Computed values

Compound & Symmetry & System & Theory & Remark & Energy relative to the Pmm2 phase [meV atom⁻¹] \\
\hline
B2 CoAl & Pm-3m & - & PBEsol & doubtful: it includes the strain energy of another functional's geometry & -334.1 \\
O6 Pb2 Sn1 Ti1 & P4mm & - & RPBE & doubtful: it includes the strain energy of another functional's geometry & -9.62 \\
ordered PbS$_{0.25}$Se$_{0.75}$ & Pmm2 & starting from the Pm structure & r²SCAN+rVV10 & - & 0.00 \\
Ba2ZrTiO6 & Pmm2 & started as Pm & PBEsol & - & 0.00 \\
O6 Pb2 Ti1 Zr1 & R3m & - & PW91 & - & 4.26 \\
Sn2SSe & P4/mmm & - & PET-OMat-S (machine-learned potential) & - & 3.95 \\
Ba2 O6 Sn1 Ti1 & P4mm & - & LDA & doubtful: it includes the strain energy of another functional's geometry & -7.21 \\
ordered Ti$_{0.5}$Hf$_{0.5}$ & P4/mmm & - & revPBE & doubtful: it includes the strain energy of another functional's geometry & 78.15 \\
O5 Ta2 & Pmmn & - & PBE & - & -43.33 \\
TiMo & Pm-3m & - & r²SCAN+rVV10 & doubtful: it includes the strain energy of another functional's geometry & 69.59 \\
O6 Sn1 Sr2 Zr1 & Fm-3m & - & revTPSS & doubtful: it includes the strain energy of another functional's geometry & -16.75 \\
K2 Nb1 S6 Ta1 & P4/mmm & - & PBEsol & doubtful: it includes the strain energy of another functional's geometry & -18.79 \\
Co3 Fe1 & Pm-3m & - & LDA & doubtful: it includes the strain energy of another functional's geometry & -15.94 \\
Hf1 O6 Pb2 Ti1 & R3m & - & r2SCAN & doubtful: it includes the strain energy of another functional's geometry & 2.17 \\
Sr2SnPbO6 & I4/m & - & SevenNet-0 (machine-learned potential) & - & -55.58 \\
B2 CoFe & - & - & AM05 & doubtful: it includes the strain energy of another functional's geometry & -42.07 \\